Calculations on substitutional Ti at the Mo site 2.4 Å below the Si-terminated (101̄1) surface of hexagonal MoSi₂ with rev-vdW-DF2 yield a distance from Ti to the nearest Mo of 3.10 Å.